Simulation summary

At the r2SCAN+D3(BJ) level, TaPd3TeSe7 (Pm) shows a D(E) averaged from about 0.4 eV below to about 0.4 eV above EF of 0.369 states/eV per atom.
At the vdW-DF3-opt1 level, 4Hb-TaS2 (+1% isotropic strain within the (0001) plane) shows a D(E) averaged from about 0.4 eV below to about 0.4 eV above EF of 0.537 states/eV per atom, an E_strained − E_unstrained of 2.733 meV/atom and a mean in-plane stress (negative in compression) of 2.385 GPa.
At the HISS level, Co2TiHfB6 (C2/m) shows a D(E) averaged from about 0.4 eV below to about 0.4 eV above EF of 0.124 states/eV per atom.
At the DFT-r2SCAN level, Sn4Au5AgSb4 (P-1) (P = 1 GPa) shows a D(E) averaged from about 0.4 eV below to about 0.4 eV above EF of 0.384 states/eV per atom.
According to DFT-r2SCAN, Co6HfGe6 (P6/mmm) (+0.8% isotropic strain within the (10-10) plane) has a D(E) averaged from about 0.4 eV below to about 0.4 eV above EF of 0.584 states/eV per atom, an E_strained − E_unstrained of 2.157 meV/atom and a mean in-plane stress (negative in compression) of 3.317 GPa.
At the TM level, Cu3SrBa2As3 (R32) (R32 ordered phase, 58% dissimilar pairs) shows a D(E) averaged from about 0.4 eV below to about 0.4 eV above EF of 0.290 states/eV per atom.
According to DFT-r2SCAN, Cu2VGaO4 (P-6m2) (remark: doubtful: the run may have ended in a false, metastable or unconverged electronic or spin state) has a D(E) averaged from about 0.4 eV below to about 0.4 eV above EF of 0.290 states/eV per atom and a DOS spin polarization near EF of 99.74 %.
According to r2SCAN+D3(BJ), PtTeSe (P-3m1) has a D(E) averaged from about 0.4 eV below to about 0.4 eV above EF of 0.325 states/eV per atom, a Hill shear modulus of 32.34 GPa, a Young's modulus (Voigt–Reuss–Hill average) of 80.56 GPa, a second-order elastic constant C11 of 171.8 GPa, a second-order elastic constant C12 of 56.67 GPa and a second-order elastic constant C13 of 33.98 GPa.
According to DFT-r2SCAN, MnBa2Se4 (Fmmm) (-3% uniaxial deformation along [100], cell otherwise fixed) (remark: not the ground state; doubtful: the average over energy may be far from the value at the Fermi level itself, and can even change the other way) has a D(E) averaged from about 0.4 eV below to about 0.4 eV above EF of 0.631 states/eV per atom.
At the rev-vdW-DF2 level, WSi2 (Pnma) (+0.8% isotropic strain within the (001) plane) shows a D(E) averaged from about 0.4 eV below to about 0.4 eV above EF of 0.104 states/eV per atom.
At the DFT-HSE06 level, LaZnHfAs3 (P21/m) (+1.2% uniaxial strain along [001]) shows a D(E) averaged from about 0.4 eV below to about 0.4 eV above EF of 0.082 states/eV per atom.
At the TPSS level, PdTiGe (Pnma) (-1.5% isotropic strain within the (100) plane) shows a D(E) averaged from about 0.4 eV below to about 0.4 eV above EF of 0.443 states/eV per atom.
At the MS-PBEl level, Au8Pd3 (C2/m) shows a D(E) averaged from about 0.4 eV below to about 0.4 eV above EF of 0.335 states/eV per atom.
At the r2SCAN+rVV10 level, Sn3MoSe8 (P3m1) (keeping the MoSn3S8 lattice) (remark: doubtful) shows a D(E) averaged from about 0.4 eV below to about 0.4 eV above EF of 0.202 states/eV per atom.
At the TASK level, TaMo2TiS8 (P-6m2) (+1.6% axial strain in the [1-100] direction) shows a D(E) averaged from about 0.4 eV below to about 0.4 eV above EF of 0.274 states/eV per atom.
According to DFT-PBEsol, Co3Ru7Mo2 (Pm) (+6.75% [100]/[010] shear strain) has a D(E) averaged from about 0.4 eV below to about 0.4 eV above EF of 0.938 states/eV per atom, a DOS spin polarization near EF of -0.50 %, a largest local magnetic moment (spin contribution) of 0.524 μ_B, an E_strained − E_unstrained of 30.07 meV/atom and a shear stress σs of 10.88 GPa.
At the DFT-PBEsol level, Hf3C2Sb (P63/mmc) (-1.5% isotropic strain within the (0001) plane) shows a D(E) averaged from about 0.4 eV below to about 0.4 eV above EF of 0.311 states/eV per atom, an E_strained − E_unstrained of 7.871 meV/atom and a mean in-plane stress (negative in compression) of -5.477 GPa.
At the MGGAC level, Ta2Cr2AlC3 (P63/mmc) shows a D(E) averaged from about 0.4 eV below to about 0.4 eV above EF of 0.222 states/eV per atom, a DOS spin polarization near EF of -9.70 % and a largest local magnetic moment (spin contribution) of 1.886 μ_B.
At the DFT-r2SCAN level, WCrNi6 (Pmm2) (-1% uniaxial strain along [010]) shows a D(E) averaged from about 0.4 eV below to about 0.4 eV above EF of 0.828 states/eV per atom and a largest local magnetic moment (spin contribution) of 2.602 μ_B.
At the DFT-r2SCAN level, C10Br22 (P-1) shows a D(E) averaged from about 0.4 eV below to about 0.4 eV above EF of 0.160 states/eV per atom.
At the DFT-PBEsol level, Al9PdAg5 (R3) (+3.6% biaxial strain in (10-10), no Poisson relaxation) shows a D(E) averaged from about 0.4 eV below to about 0.4 eV above EF of 0.330 states/eV per atom, an E_strained − E_unstrained of 28.87 meV/atom and a mean in-plane stress (negative in compression) of 6.706 GPa.
At the DFT-PBEsol level, Nb2WTaSi4P4 (I4mm) shows a D(E) averaged from about 0.4 eV below to about 0.4 eV above EF of 0.239 states/eV per atom, a Hill shear modulus of 123.1 GPa, a Young's modulus (Voigt–Reuss–Hill average) of 304.5 GPa, a second-order elastic constant C11 of 391.6 GPa, a second-order elastic constant C12 of 61.85 GPa and a second-order elastic constant C13 of 103.4 GPa.
At the DFT-HSE06 level, Nb3TiSi2Sn2 (P-6m2) shows a D(E) averaged from about 0.4 eV below to about 0.4 eV above EF of 0.414 states/eV per atom.
At the DFT-PBEsol level, SnInAu8Pd2 (P-1) (-2.25% isotropic strain within the (001) plane) shows a D(E) averaged from about 0.4 eV below to about 0.4 eV above EF of 0.329 states/eV per atom and a mean in-plane stress (negative in compression) of -2.445 GPa.
According to DFT-r2SCAN, NiRu5Si6 (C2/m) (+1% axial strain in the [010] direction) has a D(E) averaged from about 0.4 eV below to about 0.4 eV above EF of 0.412 states/eV per atom, an E_strained − E_unstrained of 0.722 meV/atom and a σ_uniaxial (tensile > 0) of 2.060 GPa.
According to MS2, Ir3Sn7 (Im-3m) has a D(E) averaged from about 0.4 eV below to about 0.4 eV above EF of 0.278 states/eV per atom.
At the DFT-HSE06 level, Sc3As2Se (P63/mmc) (+3% axial strain in the [0001] direction) shows a D(E) averaged from about 0.4 eV below to about 0.4 eV above EF of 0.263 states/eV per atom.
According to DFT-HSE06, Sn4GaS8 (F-43m) has a D(E) averaged from about 0.4 eV below to about 0.4 eV above EF of 0.436 states/eV per atom, a Hill shear modulus of 9.13 GPa, a Young's modulus (Voigt–Reuss–Hill average) of 25.72 GPa, a second-order elastic constant C11 of 55.69 GPa, a second-order elastic constant C12 of 42.06 GPa and a second-order elastic constant C44 of 11.11 GPa.
According to rev-vdW-DF2, Pt5SSe8Te (P3m1) (+2.25% isotropic strain within the (0001) plane) has a D(E) averaged from about 0.4 eV below to about 0.4 eV above EF of 0.311 states/eV per atom, an E_strained − E_unstrained of 10.75 meV/atom and a mean in-plane stress (negative in compression) of 3.765 GPa.
According to DFT-HSE06, InAl5N5Sb (Cm) has a D(E) averaged from about 0.4 eV below to about 0.4 eV above EF of 0.106 states/eV per atom.
At the TASK level, ZnCoHfSc (P4mm) (magnetic moments reversed on every other (001) plane) shows a D(E) averaged from about 0.4 eV below to about 0.4 eV above EF of 0.463 states/eV per atom.
At the DFT-PBEsol level, Ag4HfSc3 (P4/mmm) shows a D(E) averaged from about 0.4 eV below to about 0.4 eV above EF of 1.051 states/eV per atom.